Calculated properties

| Compound | Method | Remark | Result |
|---|---|---|---|
| trigonal tellurium(10$\bar{1}$0) on a cubic rubidium chloride (100) substrate | r²SCAN+rVV10 | - | W$_{sep}$ 0.204 J m-2; d$_{min}$ (film–substrate) 3.31 Å; interface dipole potential step ΔV 0.589 eV |
| tetragonal tin(101) on a hexagonal yttrium diboride (10$\bar{1}$0) substrate | r²SCAN+rVV10 | - | W$_{sep}$ 2.21 J m-2; d$_{min}$ (film–substrate) 2.27 Å; contact potential V$_{c}$ -0.714 eV |
| P-4m2 Si3Ge(112) [diamond structure (110)] on P-3m1 Mg3Nb6O11(11-20) | r²SCAN+rVV10 | - | W$_{sep}$ 1.75 J m-2; d$_{min}$ (film–substrate) 1.70 Å |
| tetragonal niobium tetratelluride (110) on a monoclinic niobium pentoxide (001) substrate | r²SCAN+rVV10 | this method failed a lab check: work of separation | W$_{sep}$ 0.221 J m-2 |
| Pa-3 PtP2(110) on P63/mmc MoSe2(0001), fit 2 | r²SCAN+rVV10 | - | W$_{sep}$ 0.356 J m-2; d$_{min}$ (film–substrate) 2.57 Å; interface dipole potential step ΔV 0.457 eV |
| cubic silver bromide (100) on a cubic barium zirconate (100) substrate | r²SCAN+rVV10 | - | W$_{sep}$ 0.912 J m-2; d$_{min}$ (film–substrate) 2.78 Å; interface dipole potential step ΔV 1.70 eV |
| I4/mmm MoSi2(110) on R-3m RbHoS2(0001), fit 2 | r²SCAN+rVV10 | this method failed a lab check: work of separation | W$_{sep}$ 0.314 J m-2 |
| tin selenide (111) [Cmcm] on a cubic ScPdSb(110) substrate | r²SCAN+rVV10 | - | W$_{sep}$ 1.10 J m-2; d$_{min}$ (film–substrate) 2.66 Å; interface dipole potential step ΔV 0.125 eV |
| cubic strontium selenide (100) on an orthorhombic GeAsSe(001) substrate | r²SCAN+rVV10 | - | W$_{sep}$ 0.315 J m-2; d$_{min}$ (film–substrate) 3.35 Å; interface dipole potential step ΔV -0.402 eV |
| P31c Si3N4(10-10) on F-43m GaN(110) | r²SCAN+rVV10 | - | W$_{sep}$ 2.79 J m-2; d$_{min}$ (film–substrate) 1.71 Å; interface dipole potential step ΔV -0.521 eV |
| tetragonal titanium trialuminide (112) on a cubic aluminum antimonide (110) substrate | r²SCAN+rVV10 | this method failed a lab check: work of separation | W$_{sep}$ 1.34 J m-2 |
| film of iridium(001) on tungsten trioxide (001) (monoclinic tungsten trioxide structure) | r²SCAN+rVV10 | this method failed a lab check: a work of adhesion's change between two substrates | W$_{sep}$ 0.860 J m-2; work of adhesion (capped at twice the metal surface energy) 0.857 J m-2; wetting angle 139 deg |